DFT results

Q: What does GGA-PBEsol give for the (11-20) face of La4N2O [R-3m] (3.6 Å slab)?
A: The surface energy γ is 0.68 J m-2.

Q: What does GGA-PBEsol give for the (10-10) face of Y4PdAg2Ga [R-3m] (7.2 Å slab)?
A: The surface energy γ is 1.25 J m-2.

Task: estimate the GGA-PBEsol result for a neutral Te vacancy (site 6 of 6) in a sheet of InGa2Te3 (36-atom cell).
Answer: IP 5.14 eV

Task: estimate the MACE-MPA-0 (machine-learned potential) result for the (110) face of Cr2Co [I4/mmm] (8.5 Å slab).
Answer: surface energy γ 2.71 J m-2

Task: estimate the LDA result for a slab cut parallel to the (001) plane of CoPt (t ≈ 7 Å, outermost Pt atoms replaced with Pd).
Answer: near-Fermi-level density of states (DOS, window half-width ≈ 0.2 eV) 1.131 states/eV per atom, degree of spin polarisation around EF -56.71 % and largest single-site spin moment (m_max) 1.760 Bohr magnetons

Q: What does HSE give for BaGe7As3P9 [P1]?
A: The computed band gap is 1.47 eV.

Q: What does MACE-MPA-0 (machine-learned potential) give for a neutral S vacancy in Bi2Te2S [P-1] (30-atom cell, from the pure elements)?
A: The defect formation energy is 0.78 eV.

Task: estimate the r²SCAN result for Sr4Cu3AgZn2 [Cm].
Answer: near-Fermi-level density of states (DOS, window half-width ≈ 0.4 eV) 0.506 states/eV per atom, shear modulus (VRH average) 16.31 GPa, Young's modulus (Voigt–Reuss–Hill average) 42.73 GPa, max. Γ phonon freq. (computed cell) 226.3 cm⁻¹, formation energy referenced to the Immm phases of Sr2Cu2Zn and Sr2Ag2Zn 0.264 meV atom⁻¹ and Poisson's ratio (Voigt–Reuss–Hill average) 0.310

Q: What does LAK give for BaSbAs2 [C2/m] (remark: doubtful: it includes the strain energy of another functional's geometry)?
A: The E_f is -0.69 eV per atom.

Q: What does r²SCAN give for Al [P4132]?
A: The near-Fermi-level density of states (DOS, window half-width ≈ 0.4 eV) is 0.366 states/eV per atom.

Task: estimate the MS1 result for a neutral Ni vacancy (next to 4 Fe, 4 Ni, 2 Pd and 2 Pt) in Fe3Pt4PdNi4 [Pm] (24-atom cell, from the pure elements) (remark: doubtful: it includes the strain energy of another functional's geometry).
Answer: defect formation energy 1.63 eV

Q: What does r²SCAN give for the point defect Ge_Al (next to 6 Ag, 7 Al and 1 Y) in YAg5Al7 [C2] (1 in every 14 substituted)?
A: The substitution energy is 0.41 eV.